First-principles data

compound & symmetry & system & method & WF [eV] \\
\hline
orthorhombic Zr₆NO₂ & Pnnm & (001)-oriented surface, 14.6 Å thick film & DFT-r2SCAN & 2.9 \\